First-principles data

* Ba3MnSb2O9 [#15]: r2SCAN+U, by a search for non-collinear orders net moment with spins free to turn 0.00 μB per formula unit
* Mn3Fe [#71]: r2SCAN+rVV10, by a search for non-collinear orders net moment with spins free to turn 0.00 μB per formula unit
* V4O5(PO4)2 [#1]: r2SCAN+U, by a search for non-collinear orders net moment with spins free to turn 4.00 μB per formula unit
* CaVO2 [#166]: r2SCAN+U, by a search for non-collinear orders net moment with spins free to turn 0.00 μB per formula unit
* LiCoMnO4 [#74]: r2SCAN, by a search for non-collinear orders net moment with spins free to turn 0.00 μB per formula unit
* Ca2MnIr3 [R-3m]: r2SCAN, by a search for non-collinear orders net moment with spins free to turn 0.00 μB per formula unit
* Mn3GaN [#221]: r2SCAN, by a search for non-collinear orders net moment with spins free to turn 0.00 μB per formula unit
* Mn3O4 [#141]: r2SCAN+U, by a search for non-collinear orders net moment with spins free to turn 0.00 μB per formula unit
* MnCo3Ge2 [P-3m1]: r2SCAN, by a search for non-collinear orders net moment with spins free to turn 6.09 μB per formula unit